{"formula": "hydroxylated monoclinic HfO2(001), with 7.6 bridging OH per nm²", "case": "surface Hf atom (bonded to 6 O, and to P of the adsorbate; 1.1 Å below the adsorbate-free surface's top heavy atom) beside intact adsorbed PH3, coverage 0.95 per nm²", "xc": "HSE06 ΔSCF on r2SCAN+rVV10 geometries", "remark": "its lab check passed, but had no case like this; its calibration, in a metal, may not carry over; less sure for a transition metal in a compound", "EB(Hf 4f7/2) (adsorbate-free surface E_vac = 0, calibrated to one experimental line) [eV]": 21.35}